| Compound | Symmetry | Case | Theory | Remark | Result |
|---|---|---|---|---|---|
| In7GaSe4S4 | P3m1 | at 2 GPa | r2SCAN+D3(BJ) | - | m_e* 0.17 m_0 |
| TaTi2S2Se4 | Cm, monoclinic | - | vdW-DF-cx | - | near-Fermi-level density of states (DOS, window half-width ≈ 0.2 eV) 0.457 states/eV per atom |
| TiPtIn | P63/mmc, hexagonal | - | r²SCAN | - | E_f -0.66 eV/atom |
| CrPtF6 | P-1, triclinic | (010)-layered antiferromagnetic order | GGA-PBEsol | - | highest spin moment of any atom 2.240 Bohr magnetons; ΔE vs. ferromagnetic start 16.80 meV per Cr atom |
| Ba2PdNiSb2 | P-6m2, hexagonal | - | HSE | doubtful: the cells may be in different spin or electronic states, so their differences needn't come from the stated change | total magnetic moment per atom 0.05 μB/atom |
| Ge2Sn7C3 | Cm | - | r²SCAN | - | calculated bandgap 0.00 eV |
| MoPd5Te | P4/mmm | - | r²SCAN | - | ρ 10.39 g/cm^3; average nearest-neighbor distance 2.761 angstrom; cell parameter a 3.900 angstrom; c-axis length 7.937 angstrom; avg. NN distance at the Mo site (12 neighbors) 2.754 angstrom |
| MnNiSe2O8 | P-3m1, trigonal | - | rev-vdW-DF2+U+SOC | not the ground state | highest spin moment of any atom 4.676 Bohr magnetons; maximum on-site orbital magnetic moment (absolute value) 0.198 Bohr magnetons |
| WRh2Co | Cmcm, orthorhombic | - | GGA-PBEsol | - | calculated bandgap 0.00 eV |
| Ni5Cu4Sn2Sb | P3m1, trigonal | - | vdW-DF3-opt1 | - | near-Fermi-level density of states (DOS, window half-width ≈ 0.4 eV) 0.558 states/eV per atom |
| La2Se2HF | P-6m2, hexagonal | - | HSE | - | m_e* 0.35 m_0 |
| YNbSe4 | I41/a, tetragonal | - | HSE | - | calculated E_g (direct) 1.155 eV |
| RhNi6Au | P4/mmm, tetragonal | - | GGA-PBEsol | - | near-Fermi-level density of states (DOS, window half-width ≈ 0.2 eV) 1.480 states/eV per atom; near-E_F spin polarization -57.34 %; highest spin moment of any atom 0.795 Bohr magnetons |
| elpasolite Cs2NaInBr6 | - | - | HSE | - | calculated E_g (direct) 3.113 eV |
| CaHfPb2O6 | F-43m | - | r²SCAN | - | photon energy at which the absorption coefficient reaches 10 μm⁻¹ 4.046 eV; 589 nm reflectivity 16.49 %; RI at 589 nm 2.368; imaginary part of the refractive index at 589 nm 0.000; RI at 193 nm 2.056; imaginary part of the refractive index at 193 nm 1.198 |
| SrPbGe2O6 | Fm-3m, cubic | under uniaxial strain of +0.75% in the [111] direction | SevenNet-0 (machine-learned potential) | - | cell volume per atom 11.7 Å³ per atom |